Simulation summary

formula  space group  theory  reduction in band dispersion at EF by G₀W₀ corrections to r²SCAN [%]  occupied bandwidth from G₀W₀ on top of r²SCAN [eV]  G_0W_0(r²SCAN) QP spectral weight Z at the Fermi energy
GaZr4Se8  R-3m  G₀W₀@r²SCAN  -7  6.06  0.653